Cl₁₂Cs₄NbSb in P4/mmm, No. 123 / r²SCAN+rVV10 / formation energy: -1.89 eV per atom